First-principles data

Formula & Case & Method & Remark & Adsorption energy ΔE$_{ads}$ (exothermic negative) [eV] \\
\hline
AlCl3 adsorbed at Al/Ni-terminated NiAl(110) with 3.0 nm⁻² of pre-adsorbed Me-amd & 1.64 nm² cell, Me-amd: N,N'-dimethylacetamidinate & r2SCAN+rVV10//rev-vdW-DF2 & the same calculation in rev-vdW-DF2 missed its lab check on clean surfaces & -1.35 \\